a-SiO₂ with CH₃ bonded to surface Si at 4.1 groups/nm², C atom (in C7H6O; bonded to H, O and C, and to C of the surface) of reacted benzaldehyde (turned into C8H9O (with CH3 from the slab, on Si)), coverage 0.69 × 10¹⁴ cm⁻² / HSE06 ΔSCF on r²SCAN+rVV10 geometries (remark: its lab check passed, but had no case like this; one small patch, and a learned potential made the glass; other products may be lower) / BE(C 1s) relative to E_vac of the surface prior to adsorption (single-line experimental calibration): 291.23 eV
N dangling bond (backed by two Si) with O in place of the N near the interface of Si3N4 on Si(001), in the amorphous Si₃N₄, 0.6 Å away from interface 2 / r2SCAN meta-GGA (remark: one site in one model; shallow levels aren't counted) / thermodynamically stable charge state across the entire band gap of Si: 0.00 e
AlN(0001) with NH₂ and NH₃ coadsorbed in a 3:1 ratio and occupying all top-layer Al sites, band of the N-H stretch of hydrogen-bonded NH3 bonded to Al (the lower in wavenumber of 2 such; 3 modes per cell), computational cell 1.0 nm² in area / rev-vdW-DF2 (remark: the slab has an unscreened polarization field) / mean internuclear distance r of the bonds taking part in the stretch: 1.056 Å
amorphous In-Ga-Zn oxide (In:Ga:Zn = 2:1:3), Zn atom (neighbours O at 1.93, 1.99, 2.14 and 2.36 Å; H at 1.77 Å; nearest metal Zn at 2.88 Å; 1.77 Å from the defect) at an O vacancy holding one H (charge +1; as H on metal; the missing O was bonded to 2 In and 1 Zn; nearest metals Zn at 1.8 Å, In at 2.0 Å, In at 2.3 Å, In at 3.3 Å and Zn at 3.5 Å) / LAK on r²SCAN geometries (remark: such values missed their lab check; a learned potential made the glass) / C_Q(⁶⁷Zn): -19.6 MHz / electric-field-gradient (EFG) asymmetry η: 0.60